compound & system & theory & remark & result \\
\hline
gaseous CF3OCH3 & name: methyl trifluoromethyl ether & ωB97M-V without VV10//ωB97X-D3(BJ) & - & dipole moment 2.48 D; mean static electronic polarizability 5.13 Å³ \\
gaseous Mo(allyl)3⁺ & singlet, cation of: tris(allyl)molybdenum & ωB97X-D3(BJ) & a ground state's spin is unsure & zero-point energy 5.857 eV \\
a-InGaZnO (In:Ga:Zn = 5:1:3) & H atom (neighbours Zn at 1.64 Å (which has 3 O), In at 2.02 Å (5 O), In at 2.43 Å (3 O); nearest O at 2.72 and 2.74 Å) at an O vacancy holding one H (charge -1; as H on metal; the missing O was bonded to 3 In and 1 Zn; nearest metals In at 1.9 Å, Zn at 2.3 Å, In at 2.3 Å, In at 2.5 Å and In at 3.7 Å) & HSE06 on r2SCAN geometries & such values missed their lab check, which had only other elements; a learned potential made the glass; it may ionize in a larger cell; metals trap two of the electrons, and in HSE06 such forms are almost never as stable as charge +1 & quadrupole coupling C_Q of ²H 0.041 MHz; field-gradient asymmetry η 0.88 \\
isolated neutral P–Y atom pair & collision: head-on, energy: CM frame, electronic state: lowest found & scalar-relativistic ωB97M-V & not checked against measurements & distance of closest approach (at 1 eV) 1.821 Å; distance of closest approach (at 3 eV) 1.735 Å; distance of closest approach (at 10 eV) 1.552 Å; distance of closest approach (at 30 eV) 1.314 Å; distance of closest approach (at 100 eV) 1.037 Å; distance of closest approach (at 300 eV) 0.770 Å \\
the gas-phase dissociative electron attachment e⁻ + SiHF2I → SiHF2 + I⁻ & - & PBE0-D3(BJ)//ωB97X-D3(BJ) & not checked against measurements & thermochemical threshold energy at 0 K 0.34 eV \\
wurtzite gallium nitride & Pt interstitial (Pt$_{i}$), net magnetization 0 μB (q = +2), 1 μB (q = +1) & HSE06 & - & transition level above valence band (+2/+1) 0.74 eV; transition level below conduction band (+2/+1) 2.48 eV \\
the gas-phase dissociative electron attachment e⁻ + YH2(NH2) → YH2 + NH2⁻ & - & ωB97M-V//ωB97X-D3(BJ) & not checked against measurements & thermochemical threshold energy at 0 K 3.74 eV \\
wurtzite zinc oxide & Pt dopant on a Zn site (Pt$_{Zn}$) & HSE06 & - & highest stable charge 2 e; lowest stable charge -1 e \\